Computed values

## SrHBr (P4/nmm)
DFT-PBE results
average ε∞: 3.865
directionally averaged long-wavelength refractive index: 1.966
birefringence Δn (ne − no): 0.003

## YInSc4N6 (Cmmm), neutral N vacancy (site 2 of 4), 24-atom cell
DFT (LDA) results
average outward displacement of the defect's nearest neighbors: 0.024 Å
greatest distance moved by any host atom: 0.100 Å

## NiMgO2(11-20) (R-3m), 9.0 Å film
MACE-MPA-0 (machine-learned potential) results
surface energy γ: 1.92 J/m2

## Ga2InAs2Sb(11-20) (P3m1), 4.3 Å film
r2SCAN+D3(BJ) results
remark: doubtful: it includes the strain energy of another functional's geometry
surface energy γ: 0.48 J/m2